Calculated properties

Compound	Case	Theory	Remark	Result
low-density amorphous InGaZnO4 (4.75 g/cm³)	O atom (bonded to 1 In and 2 Ga; 3.20 Å from the defect) at interstitial H (charge -1; as H on metal; nearest metals Ga at 1.5 Å, In at 3.0 Å, Ga at 3.2 Å, Ga at 3.4 Å and Ga at 3.5 Å)	r2SCAN meta-GGA	such values missed their lab check; a learned potential made the glass; usually not the lowest form at this charge	NQCC C_Q for ¹⁷O 5.01 MHz; quadrupolar asymmetry 0.83
amorphous SiO2 surface bearing 4.1 OH groups per nm²	reaction O-H* + HfCp(NMe2)3 → O-Hf(C5H5)(NMe2)2* + HNMe2 (HfCp(NMe2)3 = (cyclopentadienyl)tris(dimethylamido)hafnium) at a full inhibitor layer of (dimethylamino)trimethylsilane (bound by SiMe3(NMe2) + H* → SiC3H9* + C2H7N; 2.8 per nm²), slab cell with a surface area of 1.45 nm²	r2SCAN+rVV10	not checked against measurements; one patch of a glass that a learned potential made; the slab has a lower form	reaction energy from the separated reactants to the separated products 0.58 eV